[PBEsol+U, of the electrons alone, at long wavelengths] NbTiCrO6 [P-42_1m, #113]: birefringence Δn = 0.169, refraction index = 2.683
[HSE] Ag2InBO4 [I-4]: theoretical E_g^dir = 1.76 eV
[HSE06+D3] Cu3SbTe2Br2 [Pmma, #51]: crystallographic density D_x = 6.02 g/cm3, energy above the convex hull of competing phases = 200 meV per atom
[a learned potential, on a structure that the potential relaxed and DFT didn't] In2HgS3I2 [C2, #5]: volume after relaxation with a machine-learning interatomic potential instead of DFT = 29.69 Å3/atom, ΔE_f with both energy and relaxation from an ML potential instead of DFT = -0.553 eV/atom, MLIP energy above competing phases (MLIP-relaxed structure, no DFT relaxation) = 54 meV per atom
[r²SCAN] Ga2ZnNi [P4_2/mnm, #136]: enthalpy of formation = -0.22 eV/atom
[Boltzmann transport at a constant relaxation time (r2SCAN's bands fitted to HSE06's, with spin-orbit coupling)] AuAt [F-43m]: doping-optimized n-type power factor at room temperature for a 10 fs scattering time = 1.7 μW/(cm K²), maximum n-type power factor along the best axis at room temperature (τ = 10 fs) = 1.7 μW/(cm K²), power factor S²σ at optimal hole doping at room temperature for a relaxation time of 10 fs = 3.3 μW/(cm K²), peak thermoelectric power factor (PF) for holes along the most favourable axis at room temperature with a constant relaxation time of 10 fs = 3.3 μW/(cm K²), thermopower of the undoped material at room temperature = -4 μV K⁻¹, electron conductivity effective mass m*_c (n = 10²⁰ cm⁻³, T = 300 K) = 0.33 m_e
[r²SCAN] W2TaTiC4 [R-3m, #166]: magnetic moment = 0.00 μ_B/atom
[r2SCAN, harmonic] Co2Tb2GeC [Immm, #71]: 1D u_rms(Ge) at 298 K (r2SCAN) = 0.092 Å
[r2SCAN, harmonic] Co5Be3GeSi [R3m]: r²SCAN maximum phonon frequency ω_max = 512 1/cm, minimum r2SCAN phonon frequency at cell-doubling zone-boundary points (negative if imaginary) = 41 1/cm, upper edge divided by lower edge of the lowest-frequency gap in the r2SCAN phonon spectrum (set to 1 without a gap) = 1.15, harmonic vibrational heat capacity per unit volume at 298 K calculated with r2SCAN = 3.55 MJ/(m³·K)
[r2SCAN+rVV10] InAsS4 [I-4, #82]: crystallographic density D_x = 3.48 g/cm3, energy above the convex hull of competing phases = 84 meV per atom, cohesive energy = 3.31 eV/atom
[HSE] InAlN2 [P-4m2], temperature: 300: BTE-predicted c-direction phonon thermal conductivity κ_ph at room temperature in HSE06 = 83.52 W/(m K)
[r2SCAN+rVV10, from the Fermi surface] MoKO3 [Pm-3m, #221]: mean intraband plasma frequency = 5.14 eV
[r²SCAN] ordered Hf0.5Zr0.5(20-21) slab [P-6m2, #187]: surface energy per unit area = 1.92 J m-2
[HSE] GeOF2 [Pna21]: enthalpy of formation = -2.18 eV/atom
[HSE06+D3] GaSeCl [Pnnm, #58]: volume = 24.5 Å3/atom
[r²SCAN] Al3CuCo [P-3m1, #164]: bulk modulus B = 136 GPa
[r²SCAN] chromium diboride (CrB2) [R-3m, #166], spin-orbit: if heavy: r2SCAN square-wire resistivity ρ (w = 8 nm, T = 300 K, any SOC correction included) = 13.6 micro-ohm cm
[r2SCAN+U] Tl2Mo4O13 [R3]: crystallographic density D_x = 5.71 g/cm3, energy above the convex hull of competing phases = 20 meV per atom
[r²SCAN] Re2B [P63/mmc], (10-10) surface: work function φ = 5.08 eV
[r²SCAN] Ta3CuO8 [C2/c, #15]: magnetic moment = 0.00 μ_B/atom
[r2SCAN+rVV10, without spin-orbit coupling, averaged at 300 K, over all directions] AlGeSi2Te [R-3m]: mean hole effective mass m_h* = 0.38 m_e
[r²SCAN] VAl3O7 [R3m, #160]: volume = 10.9 Å3/atom
[r2SCAN+rVV10, for the best-conducting or the mean polarisation] SnInS2 [P4/mmm, #123] (remark: above a zero of ε1 at 0.76 eV that is too damped to count): first plasmon energy E_p (best-conducting or mean polarisation) = 15.39 eV
[r2SCAN, with independent particles] BiY2La7P6S2 [R-3, #148]: imaginary part of the film's refractive index at 193 nm = 2.01, refractive index n of the film at 193 nm = 1.94, film thickness required to reach an optical density of 3 at 193 nm = 53 nm